First-principles data

Task: estimate the PBEsol (partly with r2SCAN force constants) + T-matrix and Boltzmann transport result for In on Ga's site in zinc-blende GaP (F-43m) (neutral, 1e20 defects/cm³) (remark: the same calculation in r2SCAN missed its lab check).
Answer: mean phonon-defect scattering rate τ⁻¹ at 0.5 THz from the mass perturbation V_M alone 0.0048 ns⁻¹, mean phonon-defect scattering rate τ⁻¹ at 1 THz from the mass perturbation V_M alone 0.099 ns⁻¹, mean phonon-defect scattering rate τ⁻¹ at 1.5 THz from the mass perturbation V_M alone 0.84 ns⁻¹, mean phonon-defect scattering rate τ⁻¹ at 2 THz from the mass perturbation V_M alone 7.9 ns⁻¹ and mean phonon-defect scattering rate τ⁻¹ at 3 THz from the mass perturbation V_M alone 20 ns⁻¹

Q: What does PBEsol (partly with r2SCAN force constants) + T-matrix and Boltzmann transport give for a Ti-on-Mg substitution (TiMg) in magnesium oxide (MgO) (+2 charge state, 1 × 10²⁰ defects per cm³, excluding phonon scattering by free carriers) (remark: the same calculation in r2SCAN missed its lab check on dopants that give free carriers)?
A: The mean phonon-defect scattering rate τ⁻¹ at 2 THz from the mass perturbation V_M alone is 0.11 ns⁻¹, the mean phonon-defect scattering rate τ⁻¹ at 3 THz from the mass perturbation V_M alone is 0.68 ns⁻¹, the mean phonon-defect scattering rate τ⁻¹ at 4 THz from the mass perturbation V_M alone is 3.2 ns⁻¹, the mean phonon-defect scattering rate τ⁻¹ at 6 THz from the mass perturbation V_M alone is 61 ns⁻¹, the mean phonon-defect scattering rate τ⁻¹ at 8 THz from the mass perturbation V_M alone is 40 ns⁻¹ and the mean phonon-defect scattering rate τ⁻¹ at 12 THz from the mass perturbation V_M alone is 15 ns⁻¹.

Task: estimate the HSE06 (partly with r2SCAN force constants) + T-matrix and Boltzmann transport result for a Sc-on-Zn substitution (ScZn) in zinc oxide (ZnO) (+1 charge state, 1 × 10²⁰ defects per cm³, excluding phonon scattering by free carriers) (remark: the same calculation in r2SCAN missed its lab check on dopants that give free carriers).
Answer: mean phonon-defect scattering rate τ⁻¹ at 1.5 THz from the mass perturbation V_M alone 0.077 ns⁻¹, mean phonon-defect scattering rate τ⁻¹ at 2 THz from the mass perturbation V_M alone 0.26 ns⁻¹, mean phonon-defect scattering rate τ⁻¹ at 3 THz from the mass perturbation V_M alone 2.6 ns⁻¹ and mean phonon-defect scattering rate τ⁻¹ at 4 THz from the mass perturbation V_M alone 7.6 ns⁻¹

Q: What does r2SCAN + T-matrix and Boltzmann transport give for a P-on-Al substitution (PAl) in corundum (alumina) (charge state -2, off-center P, free-carrier scattering neglected, defect concentration 1×10²⁰ cm⁻³) (remark: this method missed its lab check on dopants that give free carriers)?
A: The mean phonon-defect scattering rate τ⁻¹ at 2 THz from the mass perturbation V_M alone is 0.0016 ns⁻¹, the mean phonon-defect scattering rate τ⁻¹ at 3 THz from the mass perturbation V_M alone is 0.0088 ns⁻¹, the mean phonon-defect scattering rate τ⁻¹ at 4 THz from the mass perturbation V_M alone is 0.032 ns⁻¹, the mean phonon-defect scattering rate τ⁻¹ at 6 THz from the mass perturbation V_M alone is 0.28 ns⁻¹, the mean phonon-defect scattering rate τ⁻¹ at 8 THz from the mass perturbation V_M alone is 1.7 ns⁻¹ and the mean phonon-defect scattering rate τ⁻¹ at 12 THz from the mass perturbation V_M alone is 2.3 ns⁻¹.

Q: What does r2SCAN + T-matrix and Boltzmann transport give for a Ta-on-Si substitution (TaSi) in 3C-silicon carbide (F-43m, #216) (+1 charge state, 1 × 10²⁰ defects per cm³, excluding phonon scattering by free carriers) (remark: this method missed its lab check on dopants that give free carriers)?
A: The mean phonon-defect scattering rate τ⁻¹ at 2 THz from the mass perturbation V_M alone is 3.1 ns⁻¹, the mean phonon-defect scattering rate τ⁻¹ at 3 THz from the mass perturbation V_M alone is 37 ns⁻¹, the mean phonon-defect scattering rate τ⁻¹ at 4 THz from the mass perturbation V_M alone is 570 ns⁻¹, the mean phonon-defect scattering rate τ⁻¹ at 6 THz from the mass perturbation V_M alone is 140 ns⁻¹, the mean phonon-defect scattering rate τ⁻¹ at 8 THz from the mass perturbation V_M alone is 66 ns⁻¹ and the mean phonon-defect scattering rate τ⁻¹ at 12 THz from the mass perturbation V_M alone is 62 ns⁻¹.

Q: What does PBEsol (partly with r2SCAN force constants) + T-matrix and Boltzmann transport give for As on N's site in BN (F-43m) (neutral, 1e20 defects/cm³) (remark: the same calculation in r2SCAN missed its lab check)?
A: The mean phonon-defect scattering rate τ⁻¹ at 3 THz from the mass perturbation V_M alone is 0.68 ns⁻¹, the mean phonon-defect scattering rate τ⁻¹ at 4 THz from the mass perturbation V_M alone is 2.7 ns⁻¹, the mean phonon-defect scattering rate τ⁻¹ at 6 THz from the mass perturbation V_M alone is 30 ns⁻¹, the mean phonon-defect scattering rate τ⁻¹ at 8 THz from the mass perturbation V_M alone is 320 ns⁻¹, the mean phonon-defect scattering rate τ⁻¹ at 12 THz from the mass perturbation V_M alone is 120 ns⁻¹ and the mean phonon-defect scattering rate τ⁻¹ at 16 THz from the mass perturbation V_M alone is 72 ns⁻¹.

Q: What does r2SCAN + T-matrix and Boltzmann transport give for a Ga-on-Si substitution (GaSi) in β-silicon nitride (-1 charge state, 1 × 10²⁰ defects per cm³, excluding phonon scattering by free carriers) (remark: this method missed its lab check on dopants that give free carriers; this method makes the pure crystal's conductivity far too high)?
A: The mean phonon-defect scattering rate τ⁻¹ at 2 THz from the mass perturbation V_M alone is 0.32 ns⁻¹, the mean phonon-defect scattering rate τ⁻¹ at 3 THz from the mass perturbation V_M alone is 2.5 ns⁻¹, the mean phonon-defect scattering rate τ⁻¹ at 4 THz from the mass perturbation V_M alone is 7.7 ns⁻¹, the mean phonon-defect scattering rate τ⁻¹ at 6 THz from the mass perturbation V_M alone is 75 ns⁻¹, the mean phonon-defect scattering rate τ⁻¹ at 8 THz from the mass perturbation V_M alone is 72 ns⁻¹ and the mean phonon-defect scattering rate τ⁻¹ at 12 THz from the mass perturbation V_M alone is 48 ns⁻¹.

Q: What does PBEsol (partly with r2SCAN force constants) + T-matrix and Boltzmann transport give for W on Si's site in zinc-blende GeSi (F-43m) (ordered model, neutral, 2 unpaired electrons, 1e20 defects/cm³) (remark: the same calculation in r2SCAN missed its lab check; leaves out scattering by the defect's spin or reorientation; from a small supercell, whose images affect the defect strongly; the real, disordered material conducts heat much less well)?
A: The mean phonon-defect scattering rate τ⁻¹ at 0.5 THz from the mass perturbation V_M alone is 0.060 ns⁻¹, the mean phonon-defect scattering rate τ⁻¹ at 1 THz from the mass perturbation V_M alone is 1.4 ns⁻¹, the mean phonon-defect scattering rate τ⁻¹ at 1.5 THz from the mass perturbation V_M alone is 20 ns⁻¹, the mean phonon-defect scattering rate τ⁻¹ at 2 THz from the mass perturbation V_M alone is 180 ns⁻¹, the mean phonon-defect scattering rate τ⁻¹ at 3 THz from the mass perturbation V_M alone is 32 ns⁻¹ and the mean phonon-defect scattering rate τ⁻¹ at 4 THz from the mass perturbation V_M alone is 33 ns⁻¹.

Task: estimate the r2SCAN + T-matrix and Boltzmann transport result for a Nb-on-In substitution (NbIn) in indium gallium zinc oxide (ZnInGaO₄) (R3m, #160) (ordered cell, defect charge +2, defect density 1e20 cm⁻³, scattering by free carriers not included) (remark: this method missed its lab check on dopants that give free carriers; the change in the bonds probably reaches beyond the atoms calculated; the real, disordered material conducts heat much less well).
Answer: mean phonon-defect scattering rate τ⁻¹ at 0.5 THz from the mass perturbation V_M alone 0.00056 ns⁻¹, mean phonon-defect scattering rate τ⁻¹ at 1 THz from the mass perturbation V_M alone 0.0086 ns⁻¹, mean phonon-defect scattering rate τ⁻¹ at 1.5 THz from the mass perturbation V_M alone 0.049 ns⁻¹, mean phonon-defect scattering rate τ⁻¹ at 2 THz from the mass perturbation V_M alone 0.14 ns⁻¹, mean phonon-defect scattering rate τ⁻¹ at 3 THz from the mass perturbation V_M alone 13 ns⁻¹ and mean phonon-defect scattering rate τ⁻¹ at 4 THz from the mass perturbation V_M alone 3.6 ns⁻¹

Q: What does HSE06 (partly with r2SCAN force constants) + T-matrix and Boltzmann transport give for a Ge-on-Al substitution (GeAl) in zinc-blende aluminum phosphide (F-43m, #216) (+1 charge state, 1 × 10²⁰ defects per cm³, excluding phonon scattering by free carriers) (remark: the same calculation in r2SCAN missed its lab check on dopants that give free carriers)?
A: The mean phonon-defect scattering rate τ⁻¹ at 1 THz from the mass perturbation V_M alone is 0.11 ns⁻¹, the mean phonon-defect scattering rate τ⁻¹ at 1.5 THz from the mass perturbation V_M alone is 0.71 ns⁻¹, the mean phonon-defect scattering rate τ⁻¹ at 2 THz from the mass perturbation V_M alone is 3.4 ns⁻¹, the mean phonon-defect scattering rate τ⁻¹ at 3 THz from the mass perturbation V_M alone is 73 ns⁻¹, the mean phonon-defect scattering rate τ⁻¹ at 4 THz from the mass perturbation V_M alone is 67 ns⁻¹ and the mean phonon-defect scattering rate τ⁻¹ at 6 THz from the mass perturbation V_M alone is 38 ns⁻¹.

Task: estimate the HSE06 (partly with r2SCAN force constants) + T-matrix and Boltzmann transport result for a Se-on-O substitution (SeO) in bixbyite indium oxide (Ia-3, #206) (charge state 0, 1×10²⁰ defects per cm³) (remark: the same calculation in r2SCAN missed its lab check).
Answer: mean phonon-defect scattering rate τ⁻¹ at 0.5 THz from the mass perturbation V_M alone 0.0044 ns⁻¹, mean phonon-defect scattering rate τ⁻¹ at 1 THz from the mass perturbation V_M alone 0.072 ns⁻¹, mean phonon-defect scattering rate τ⁻¹ at 1.5 THz from the mass perturbation V_M alone 0.39 ns⁻¹, mean phonon-defect scattering rate τ⁻¹ at 2 THz from the mass perturbation V_M alone 1.4 ns⁻¹, mean phonon-defect scattering rate τ⁻¹ at 3 THz from the mass perturbation V_M alone 6.1 ns⁻¹ and mean phonon-defect scattering rate τ⁻¹ at 4 THz from the mass perturbation V_M alone 9.4 ns⁻¹

Q: What does HSE06 (partly with r2SCAN force constants) + T-matrix and Boltzmann transport give for Au on a lattice site (AuSi) in silicon (Si) (-1 charge state, 1 × 10²⁰ defects per cm³, excluding phonon scattering by free carriers) (remark: the same calculation in r2SCAN missed its lab check on dopants that give free carriers; rough, as its electronic state depends on the k-points; the force constants are rough)?
A: The mean phonon-defect scattering rate τ⁻¹ at 1 THz from the mass perturbation V_M alone is 1.3 ns⁻¹, the mean phonon-defect scattering rate τ⁻¹ at 1.5 THz from the mass perturbation V_M alone is 12 ns⁻¹, the mean phonon-defect scattering rate τ⁻¹ at 2 THz from the mass perturbation V_M alone is 140 ns⁻¹, the mean phonon-defect scattering rate τ⁻¹ at 3 THz from the mass perturbation V_M alone is 150 ns⁻¹, the mean phonon-defect scattering rate τ⁻¹ at 4 THz from the mass perturbation V_M alone is 76 ns⁻¹ and the mean phonon-defect scattering rate τ⁻¹ at 6 THz from the mass perturbation V_M alone is 74 ns⁻¹.

Task: estimate the r2SCAN + T-matrix and Boltzmann transport result for a F-on-As substitution (FAs) in indium arsenide (InAs) (charge state +2, off-center F, free-carrier scattering neglected, defect concentration 1×10²⁰ cm⁻³) (remark: this method missed its lab check on dopants that give free carriers; the host's gap nearly or wholly closes in this functional; rough, as a distortion around the defect is nearly unstable).
Answer: mean phonon-defect scattering rate τ⁻¹ at 0.5 THz from the mass perturbation V_M alone 0.014 ns⁻¹, mean phonon-defect scattering rate τ⁻¹ at 1 THz from the mass perturbation V_M alone 0.31 ns⁻¹, mean phonon-defect scattering rate τ⁻¹ at 1.5 THz from the mass perturbation V_M alone 3.5 ns⁻¹ and mean phonon-defect scattering rate τ⁻¹ at 2 THz from the mass perturbation V_M alone 6.5 ns⁻¹

Task: estimate the r2SCAN + T-matrix and Boltzmann transport result for a Na-on-Al substitution (NaAl) in aluminum nitride (AlN) (-2 charge state, 1 × 10²⁰ defects per cm³, excluding phonon scattering by free carriers) (remark: this method missed its lab check on dopants that give free carriers).
Answer: mean phonon-defect scattering rate τ⁻¹ at 2 THz from the mass perturbation V_M alone 0.0025 ns⁻¹, mean phonon-defect scattering rate τ⁻¹ at 3 THz from the mass perturbation V_M alone 0.013 ns⁻¹, mean phonon-defect scattering rate τ⁻¹ at 4 THz from the mass perturbation V_M alone 0.042 ns⁻¹, mean phonon-defect scattering rate τ⁻¹ at 6 THz from the mass perturbation V_M alone 0.27 ns⁻¹, mean phonon-defect scattering rate τ⁻¹ at 8 THz from the mass perturbation V_M alone 2.0 ns⁻¹ and mean phonon-defect scattering rate τ⁻¹ at 12 THz from the mass perturbation V_M alone 4.2 ns⁻¹

Q: What does PBEsol (partly with r2SCAN force constants) + T-matrix and Boltzmann transport give for a Na-on-Hf substitution (NaHf) in monoclinic hafnium oxide (P2₁/c, #14) (-3 charge state, 1 × 10²⁰ defects per cm³, excluding phonon scattering by free carriers) (remark: the same calculation in r2SCAN missed its lab check on dopants that give free carriers; the host's anharmonic force constants fit less well than usual)?
A: The mean phonon-defect scattering rate τ⁻¹ at 1.5 THz from the mass perturbation V_M alone is 0.80 ns⁻¹, the mean phonon-defect scattering rate τ⁻¹ at 2 THz from the mass perturbation V_M alone is 2.4 ns⁻¹, the mean phonon-defect scattering rate τ⁻¹ at 3 THz from the mass perturbation V_M alone is 13 ns⁻¹, the mean phonon-defect scattering rate τ⁻¹ at 4 THz from the mass perturbation V_M alone is 38 ns⁻¹, the mean phonon-defect scattering rate τ⁻¹ at 6 THz from the mass perturbation V_M alone is 51 ns⁻¹ and the mean phonon-defect scattering rate τ⁻¹ at 8 THz from the mass perturbation V_M alone is 18 ns⁻¹.

Task: estimate the HSE06 (partly with r2SCAN force constants) + T-matrix and Boltzmann transport result for As on a lattice site (AsGe) in germanium (Ge) (+1 charge state, 1 × 10²⁰ defects per cm³, excluding phonon scattering by free carriers) (remark: the same calculation in r2SCAN missed its lab check on dopants that give free carriers).
Answer: mean phonon-defect scattering rate τ⁻¹ at 0.5 THz from the mass perturbation V_M alone 1e-05 ns⁻¹, mean phonon-defect scattering rate τ⁻¹ at 1 THz from the mass perturbation V_M alone 0.00019 ns⁻¹, mean phonon-defect scattering rate τ⁻¹ at 1.5 THz from the mass perturbation V_M alone 0.0013 ns⁻¹, mean phonon-defect scattering rate τ⁻¹ at 2 THz from the mass perturbation V_M alone 0.011 ns⁻¹, mean phonon-defect scattering rate τ⁻¹ at 3 THz from the mass perturbation V_M alone 0.034 ns⁻¹ and mean phonon-defect scattering rate τ⁻¹ at 4 THz from the mass perturbation V_M alone 0.019 ns⁻¹

Task: estimate the HSE06 (partly with r2SCAN force constants) + T-matrix and Boltzmann transport result for F on a lattice site (FC) in cubic diamond (carbon) (q = -1, S = 2/2, without phonon–carrier scattering, n_def = 1×10²⁰ cm⁻³) (remark: the same calculation in r2SCAN missed its lab check on dopants that give free carriers; leaves out scattering by the defect's spin or reorientation; from a small supercell, whose images affect the defect strongly).
Answer: mean phonon-defect scattering rate τ⁻¹ at 4 THz from the mass perturbation V_M alone 0.014 ns⁻¹, mean phonon-defect scattering rate τ⁻¹ at 6 THz from the mass perturbation V_M alone 0.078 ns⁻¹, mean phonon-defect scattering rate τ⁻¹ at 8 THz from the mass perturbation V_M alone 0.28 ns⁻¹, mean phonon-defect scattering rate τ⁻¹ at 12 THz from the mass perturbation V_M alone 2.2 ns⁻¹, mean phonon-defect scattering rate τ⁻¹ at 16 THz from the mass perturbation V_M alone 15 ns⁻¹ and mean phonon-defect scattering rate τ⁻¹ at 24 THz from the mass perturbation V_M alone 25 ns⁻¹

Task: estimate the r2SCAN + T-matrix and Boltzmann transport result for a C-on-In substitution (CIn) in indium phosphide (InP) (1×10²⁰ cm⁻³ neutral defects, each with 1 unpaired electron and carbon relaxed off-center) (remark: this method missed its lab check; leaves out scattering by the defect's spin or reorientation).
Answer: mean phonon-defect scattering rate τ⁻¹ at 0.5 THz from the mass perturbation V_M alone 0.039 ns⁻¹, mean phonon-defect scattering rate τ⁻¹ at 1 THz from the mass perturbation V_M alone 0.68 ns⁻¹, mean phonon-defect scattering rate τ⁻¹ at 1.5 THz from the mass perturbation V_M alone 4.1 ns⁻¹, mean phonon-defect scattering rate τ⁻¹ at 2 THz from the mass perturbation V_M alone 17 ns⁻¹ and mean phonon-defect scattering rate τ⁻¹ at 3 THz from the mass perturbation V_M alone 95 ns⁻¹

Q: What does PBEsol (partly with r2SCAN force constants) + T-matrix and Boltzmann transport give for a Sb-on-Ga substitution (SbGa) in gallium arsenide (GaAs) (charge state +1, 1 unpaired electron, free-carrier scattering neglected, defect concentration 1 × 10²⁰ cm⁻³) (remark: the same calculation in r2SCAN missed its lab check on dopants that give free carriers; leaves out scattering by the defect's spin or reorientation; from a small supercell, whose images affect the defect strongly)?
A: The mean phonon-defect scattering rate τ⁻¹ at 0.5 THz from the mass perturbation V_M alone is 0.0080 ns⁻¹, the mean phonon-defect scattering rate τ⁻¹ at 1 THz from the mass perturbation V_M alone is 0.20 ns⁻¹, the mean phonon-defect scattering rate τ⁻¹ at 1.5 THz from the mass perturbation V_M alone is 3.1 ns⁻¹, the mean phonon-defect scattering rate τ⁻¹ at 2 THz from the mass perturbation V_M alone is 18 ns⁻¹, the mean phonon-defect scattering rate τ⁻¹ at 3 THz from the mass perturbation V_M alone is 10 ns⁻¹ and the mean phonon-defect scattering rate τ⁻¹ at 4 THz from the mass perturbation V_M alone is 3.4 ns⁻¹.

Task: estimate the HSE06 (partly with r2SCAN force constants) + T-matrix and Boltzmann transport result for Cr on Ga's site in wurtzite GaN (P63mc) (charge +1, 2 unpaired electrons, no free-carrier scattering, 1e20 defects/cm³) (remark: the same calculation in r2SCAN missed its lab check on dopants that give free carriers; leaves out scattering by the defect's spin or reorientation; the change in the bonds probably reaches beyond the atoms calculated; from a small supercell, whose images affect the defect strongly).
Answer: mean phonon-defect scattering rate τ⁻¹ at 1 THz from the mass perturbation V_M alone 0.0028 ns⁻¹, mean phonon-defect scattering rate τ⁻¹ at 1.5 THz from the mass perturbation V_M alone 0.014 ns⁻¹, mean phonon-defect scattering rate τ⁻¹ at 2 THz from the mass perturbation V_M alone 0.046 ns⁻¹, mean phonon-defect scattering rate τ⁻¹ at 3 THz from the mass perturbation V_M alone 0.26 ns⁻¹, mean phonon-defect scattering rate τ⁻¹ at 4 THz from the mass perturbation V_M alone 1.2 ns⁻¹ and mean phonon-defect scattering rate τ⁻¹ at 6 THz from the mass perturbation V_M alone 9.6 ns⁻¹

Q: What does HSE06 (partly with r2SCAN force constants) + T-matrix and Boltzmann transport give for Sn on As's site in zinc-blende AlAs (F-43m) (charge -1, no free-carrier scattering, 1e20 defects/cm³) (remark: the same calculation in r2SCAN missed its lab check on dopants that give free carriers)?
A: The mean phonon-defect scattering rate τ⁻¹ at 0.5 THz from the mass perturbation V_M alone is 0.0055 ns⁻¹, the mean phonon-defect scattering rate τ⁻¹ at 1 THz from the mass perturbation V_M alone is 0.11 ns⁻¹, the mean phonon-defect scattering rate τ⁻¹ at 1.5 THz from the mass perturbation V_M alone is 0.81 ns⁻¹, the mean phonon-defect scattering rate τ⁻¹ at 2 THz from the mass perturbation V_M alone is 5.3 ns⁻¹, the mean phonon-defect scattering rate τ⁻¹ at 3 THz from the mass perturbation V_M alone is 23 ns⁻¹ and the mean phonon-defect scattering rate τ⁻¹ at 4 THz from the mass perturbation V_M alone is 14 ns⁻¹.

Task: estimate the PBEsol (partly with r2SCAN force constants) + T-matrix and Boltzmann transport result for a Si-on-Sb substitution (SiSb) in aluminum antimonide (AlSb) (-1 charge state, 1 × 10²⁰ defects per cm³, excluding phonon scattering by free carriers) (remark: the same calculation in r2SCAN missed its lab check on dopants that give free carriers).
Answer: mean phonon-defect scattering rate τ⁻¹ at 0.5 THz from the mass perturbation V_M alone 0.046 ns⁻¹, mean phonon-defect scattering rate τ⁻¹ at 1 THz from the mass perturbation V_M alone 0.79 ns⁻¹, mean phonon-defect scattering rate τ⁻¹ at 1.5 THz from the mass perturbation V_M alone 6.8 ns⁻¹, mean phonon-defect scattering rate τ⁻¹ at 2 THz from the mass perturbation V_M alone 29 ns⁻¹ and mean phonon-defect scattering rate τ⁻¹ at 3 THz from the mass perturbation V_M alone 110 ns⁻¹

Q: What does HSE06 (partly with r2SCAN force constants) + T-matrix and Boltzmann transport give for a C-on-B substitution (CB) in zinc-blende boron phosphide (F-43m, #216) (neutral charge state, 1 unpaired electron, defect concentration 1 × 10²⁰ cm⁻³) (remark: the same calculation in r2SCAN missed its lab check; leaves out scattering by the defect's spin or reorientation; from a small supercell, whose images affect the defect strongly)?
A: The mean phonon-defect scattering rate τ⁻¹ at 1.5 THz from the mass perturbation V_M alone is 5e-05 ns⁻¹, the mean phonon-defect scattering rate τ⁻¹ at 2 THz from the mass perturbation V_M alone is 0.00016 ns⁻¹, the mean phonon-defect scattering rate τ⁻¹ at 3 THz from the mass perturbation V_M alone is 0.00086 ns⁻¹, the mean phonon-defect scattering rate τ⁻¹ at 4 THz from the mass perturbation V_M alone is 0.0029 ns⁻¹, the mean phonon-defect scattering rate τ⁻¹ at 6 THz from the mass perturbation V_M alone is 0.022 ns⁻¹ and the mean phonon-defect scattering rate τ⁻¹ at 8 THz from the mass perturbation V_M alone is 0.096 ns⁻¹.

Q: What does HSE06 (partly with r2SCAN force constants) + T-matrix and Boltzmann transport give for N on O's site in beta-Ga2O3 (C2/m) (threefold (two tetrahedral Ga neighbors) O site, charge -1, no free-carrier scattering, 1e20 defects/cm³) (remark: the same calculation in r2SCAN missed its lab check on dopants that give free carriers; the longest shear waves are probably too slow)?
A: The mean phonon-defect scattering rate τ⁻¹ at 1 THz from the mass perturbation V_M alone is 5.9e-05 ns⁻¹.